Crystal  Space group  System  Method  Theoretical band gap Eg [eV]
orthorhombic IrTiSc  Pnma  (010) surface plane, 8.6 Å film  HSE12s  0.00
SrCuBi  P63/mmc  (11-20) surface, 9.2 Å film  LDA  0.39